According to DFT (r2SCAN), RuIn3 (P4_2/mnm, no. 136) (sheared by +2.4% between the [001] and [110] axes) has a lowest optical-branch frequency at the BZ center (negative for an imaginary mode) of 48.10 1/cm.

According to DFT (r2SCAN), CdPb2Sn2Te5 (Imm2, no. 44) has a lowest optical-branch frequency at the BZ center (negative for an imaginary mode) of -42.52 1/cm.

According to optB86b-vdW, MnNiSi4 (P4/mmm) has a lowest optical-branch frequency at the BZ center (negative for an imaginary mode) of 90.57 1/cm.

At the DFT-PBEsol level, AgCuFe2O4 (P-6m2, no. 187) shows a lowest optical-branch frequency at the BZ center (negative for an imaginary mode) of 51.87 1/cm.

At the r2SCAN+rVV10 level, Zn4TeS3 (Pm) shows a lowest optical-branch frequency at the BZ center (negative for an imaginary mode) of 36.23 1/cm.

According to PET-OMat-S (machine-learned potential), Ag3CuIn2 (Pm, no. 6) (sheared by +0.75% between the [001] and [010] axes) has a lowest optical-branch frequency at the BZ center (negative for an imaginary mode) of 44.80 1/cm.

At the hybrid DFT (HSE06) level, SrMn2Sb2 (P-3m1, no. 164) ((0001) in-plane biaxial strain of -1%) (remark: not the ground state; doubtful: it relaxed to a cell whose proportions differ from the given one's by over 8%) shows a lowest optical-branch frequency at the BZ center (negative for an imaginary mode) of 65.33 1/cm.

At the DFT (r2SCAN) level, RhCu2In (P4/mmm, no. 123) (under uniaxial strain of +2.4% in the [001] direction, other dimensions fixed) shows a lowest optical-branch frequency at the BZ center (negative for an imaginary mode) of 114.4 1/cm.

At the DFT (r2SCAN) level, Cu2In (Cmcm, no. 63) (ε_biax = +1.5% in the (001) plane, all other strains zero) shows a lowest optical-branch frequency at the BZ center (negative for an imaginary mode) of 66.15 1/cm.

According to SevenNet-l3i5 (machine-learned potential), Ag2Sb (Fm-3m, no. 225) has a lowest optical-branch frequency at the BZ center (negative for an imaginary mode) of 67.35 1/cm.

According to PET-OMat-S (machine-learned potential), VPt (P4/mmm, no. 123) (under uniaxial strain of +2% in the [001] direction, other dimensions fixed) has a lowest optical-branch frequency at the BZ center (negative for an imaginary mode) of 153.3 1/cm.

According to DFT-PBEsol, NbIn3 (I4/mmm, no. 139) has a lowest optical-branch frequency at the BZ center (negative for an imaginary mode) of 87.08 1/cm.